h-BN in P63/mmc, Mg on B's site next to N on B's site, at the measured lattice, charge +2, spin 1/2, about C1 symmetry, nucleus: B with 3 N at 1.43 to 1.44 Å, 1.43 Å from the atom with the most spin by DD-PBE0 on HSE06 geometries => isotropic hyperfine parameter a for ¹¹B -19.8 MHz, dipolar hyperfine coupling T of ¹¹B (A∥ = a$_{iso}$ + 2T) 4.06 MHz, e²qQ/h for ¹¹B 3.75 MHz, ∫(ρ↑ − ρ↓) dV over the atom's Voronoi cell -0.002 electrons